With r2SCAN, we obtain for O on Ge's site in diamond-cubic Ge in Fd-3m (neutral, O relaxed off the site) (remark: rough, as an atom is too loosely held to be harmonic; sensitive to a small gap between the defect's levels) a spring constant for stretching between oxygen and each of the 2 closest germanium atoms adjacent to it or to its initial position of 11.2 eV/Å² and a stretching constant k(O–Ge) for the 3rd–4th nearest Ge among atoms neighboring O or its starting site of -0.1 eV/Å².